According to PBEsol, a neutral aluminum monovacancy (V_Al) (6-fold site) in Ir2Cu3Al3 in P3m1 (32-atom simulation cell) has a N(E) within ~0.4 eV of E_F of 0.363 states/eV per atom.
According to r²SCAN, neutral oxygen at an interstitial site (O_i) in HfZr3NbN5 in R3m (30-atom simulation cell) has a N(E) within ~0.4 eV of E_F of 0.294 states/eV per atom.
According to LAK, ordered ScSi0.5Ge0.5 in Pm has a N(E) within ~0.4 eV of E_F of 0.457 states/eV per atom.
According to r²SCAN, neutral antisite tungsten on the hafnium sublattice (W_Hf) in HfWN in P3m1 (27-atom simulation cell) has a N(E) within ~0.4 eV of E_F of 0.385 states/eV per atom.
At the optPBE-vdW level, a tantalum atom occupying a hafnium lattice site (Ta_Hf) (next to 6 Se) in Hf2SnSe4Te2 in P3m1 (substituted fraction x = 1/8) shows a N(E) within ~0.4 eV of E_F of 0.303 states/eV per atom.
At the HSE12s level, P substituting for As in lautite (CuAsS) in Pnma (1 in 16) shows a N(E) within ~0.4 eV of E_F of 0.013 states/eV per atom.
According to PBEsol, a rhenium atom occupying a ruthenium lattice site (Re_Ru) in Ba3Ru2NiO9 in P-3m1 (substituted fraction x = 1/4) (remark: not the ground state; doubtful: the moment doesn't fit the electron count, so bands are partly filled on this k-mesh) has a N(E) within ~0.4 eV of E_F of 0.418 states/eV per atom, a spin polarisation of the electronic states near the Fermi level of -38.61 %, a total spin magnetic moment of the cell of 10.74 μB and a largest atomic spin magnetic moment of 1.573 μB.
At the vdW-DF3-opt1 level, Ca2PtNiN in P4/mmm shows a N(E) within ~0.4 eV of E_F of 0.387 states/eV per atom.
At the BEEF-vdW level, LaAgCuGe2 in I-4m2 shows a N(E) within ~0.4 eV of E_F of 0.291 states/eV per atom.
According to HSE06, neutral antisite copper on the zirconium sublattice (Cu_Zr) in Zr3NiCu2Al3 in P31m (27-atom simulation cell) has a N(E) within ~0.4 eV of E_F of 0.425 states/eV per atom.
At the TASK level, neutral interstitial tellurium (Te_i) in Y6RhTe2 in P31m (27-atom simulation cell) shows a N(E) within ~0.4 eV of E_F of 0.639 states/eV per atom.
According to OFR2, Pd substituting for Au in La2AuIn8 in P4/mmm (1 in 4) has a N(E) within ~0.4 eV of E_F of 0.451 states/eV per atom.
At the SG4 level, As substituting for Ge (site 3 of 3) in Sr4SiGe3 in Pmm2 (1 in 12) shows a N(E) within ~0.4 eV of E_F of 0.461 states/eV per atom.
According to optPBE-vdW, Hf2WGa2 in P4/mbm has a N(E) within ~0.4 eV of E_F of 0.572 states/eV per atom.
According to HSE06, a manganese atom occupying a titanium lattice site (Mn_Ti) in TiCoSi in P-62m (substituted fraction x = 1/9) has a N(E) within ~0.4 eV of E_F of 0.327 states/eV per atom, a spin polarisation of the electronic states near the Fermi level of 3.74 %, a total spin magnetic moment of the cell of 13.41 μB and a largest atomic spin magnetic moment of 3.857 μB.
At the r²SCAN level, an indium atom occupying an arsenic lattice site (In_As) in luzonite Cu3AsS4 (substituted fraction x = 1/4) shows a N(E) within ~0.4 eV of E_F of 0.375 states/eV per atom.